[r²SCAN] InGaZnO4 in a low-density amorphous state at 4.75 g/cm³, O atom (neighbours Zn at 1.90 Å (which has 3 O), Zn at 1.96 Å (4 O), In at 2.06 Å (3 O); 4.19 Å from the defect) at an O vacancy holding one H (charge 0; as H on metal; the missing O was bonded to 2 In and 1 Zn; nearest metals Zn at 1.7 Å, In at 2.3 Å, In at 2.4 Å, Ga at 3.2 Å and Ga at 3.7 Å) (remark: a learned potential made the glass; this form is never the stable one in HSE06): s-projected atomic spin population (PAW sphere) = 0.009 electrons, p component of the local spin magnetization in the PAW sphere = 0.089 electrons
[HSE06 on r2SCAN geometries] amorphous 1:3:6 indium-gallium-zinc oxide, Zn atom (neighbours O at 1.90, 2.13, 2.15 and 2.41 Å; nearest metal Ga at 2.72 Å; 1.62 Å from the defect) at an O vacancy (charge +1; the missing O was bonded to 1 Ga and 2 Zn; nearest metals Zn at 1.6 Å, Ga at 1.8 Å, Zn at 2.4 Å, Zn at 2.6 Å and Ga at 2.8 Å) (remark: a learned potential made the glass; this form is never the stable one in HSE06): s-projected atomic spin population (PAW sphere) = 0.048 electrons, p component of the local spin magnetization in the PAW sphere = 0.040 electrons, l = 2 spin population in the atom's PAW augmentation sphere = 0.012 electrons